DFT results

wurtzite aluminum nitride, N-site S neighboring an Al vacancy, charge +1, spin 3/2, about Cs symmetry, nucleus: Al with 4 N at 1.87 to 1.88 Å, 1.88 Å from the atom with the most spin, mean of 2 alike; hybrid DFT (HSE06) (remark: the ground state is unsure; the isotropic part lacks core polarization); principal ²⁷Al hyperfine coupling of smallest magnitude: -8.19 MHz; intermediate-magnitude principal value of the ²⁷Al hyperfine tensor: -9.49 MHz; aluminum-27 A-tensor principal value with the largest magnitude: -9.59 MHz